Computed values

SevenNet-l3i5 (machine-learned potential) gives hexagonal TaGe in P6_3/mmc a volume of 21.6 Å³/atom.

LDA gives HfPtS2Se2 in P3m1 (remark: doubtful: it includes the strain energy of another functional's geometry) a formation energy of -1.02 eV/atom.

r2SCAN predicts that tetragonal PbAl2ZrO6 in I-42m has a calculated band gap of 2.24 eV.

PBE predicts that monoclinic RuCo3Ge2Si2 in Cm (-3% biaxial strain in the (001) plane, other dimensions held) has a calculated band gap of 0.00 eV.

r²SCAN+SOC predicts that orthorhombic IrCu5Al6 in Pmmm has a density of states within about 0.4 eV of the Fermi level of 0.214 states/eV per atom.

WC predicts that B2 VMn (+3.6% shear strain between [001] and [110]) (remark: doubtful) has a density of states within about 0.2 eV of the Fermi level of 0.363 states/eV per atom.

PET-OMAD-S (machine-learned potential) predicts that AlB2 in P6/mmm has an elastic constant C44 of 26.81 GPa and a Poisson's ratio (Hill average) of 0.262.

PBE0 gives zinc-blende SiGe in F-43m a calculated smallest direct gap of 3.296 eV.

PBEsol predicts that orthorhombic iron diantimonide (FeSb2) in Pnnm has a formation energy of -0.07 eV/atom. As measured, it has a formation enthalpy of -0.0522 eV/atom (298 K).

LAK gives CuNi4FeS8 in F-43m a density of states within about 0.4 eV of the Fermi level of 0.521 states/eV per atom.

PBE predicts that tetragonal LaYAl2O6 in I-42m has a calculated band gap of 3.63 eV.

PBEsol predicts that hexagonal KBeSb in P6_3mc has a hole mass (harmonic mean over directions) of 0.312 m_e.

SevenNet-0 (machine-learned potential) predicts that monoclinic In2GeSiO7 in Cm (+1% biaxial strain in the (001) plane) has a volume of 13.0 Å³/atom.

PBEsol gives a sheet of HgVSe2S (on the lattice of HgPSe2S) a mean distance to the nearest neighbour of 2.302 Å, a height between the outermost atoms of 4.604 Å and a mean distance from the V site to its 4 nearest neighbours of 2.258 Å.

r2SCAN predicts that tetragonal Li2MgZrO4 in I-4m2 has a calculated band gap of 3.68 eV.

MACE-MPA-0 (machine-learned potential) predicts that monoclinic HfZr4AlN6 in Pm has a shear modulus (Hill average) of 128.2 GPa and a Young's modulus (Hill average) of 326.7 GPa.